DFT results

1. ordered Ga0.5Al0.5F3 [Fm-3m, cubic]: hybrid DFT (HSE06) calculated band-gap energy 8.51 eV
2. Lu2TiO5 [Cmcm, orthorhombic]: hybrid DFT (HSE06) calculated band-gap energy 4.80 eV
3. HfGa [Cmcm, orthorhombic], (001) surface plane: DFT (PBEsol) surface formation energy 2.15 J m⁻²
4. Cs12HfSiTe2F16 [P-3m1]: r2SCAN+rVV10 bulk modulus K 25 GPa
5. RbSr2GdSn12O16 [P1, triclinic]: DFT (r2SCAN) (remark: the magnetic order is undecided) maximum magnetic moment on an individual atom 6.87 μ_B, saturation magnetization 0.13 T, energy of the lowest non-ferromagnetic order relative to the ferromagnetic state 0.0 meV per magnetic atom
6. LuSc5WN8 [Immm, orthorhombic], (103) surface plane: DFT (r2SCAN) surface formation energy 1.96 J m⁻²
7. KSr7Ir4Ta4O24 [P-4, tetragonal]: DFT (r2SCAN) density 8.34 g/cm3, formation energy with respect to competing phases 10 meV atom⁻¹, cohesive energy (E_coh) 6.16 eV/atom, Fermi-level density of states 0.27 per eV per atom
8. Sr4Ir6O19 [I23, cubic], neutral O vacancy defect: DFT (r2SCAN) net magnetic moment of the vacancy supercell relative to the pristine supercell 2.91 μ_B
9. MoHg7P13 [P-3]: hybrid DFT (HSE06) calculated minimum vertical gap between the valence and conduction bands 0.60 eV
10. ScAuGe [P63mc, hexagonal], (20-23) surface plane: DFT (r2SCAN) surface formation energy 1.35 J m⁻²
11. Nb6AlBi [P4/nmm, tetragonal]: DFT (r2SCAN) ΔHf -0.10 eV/atom
12. CuInZrSe3 [Cmcm, orthorhombic], (010) surface plane: r2SCAN+rVV10 valence band maximum below the vacuum level 4.51 eV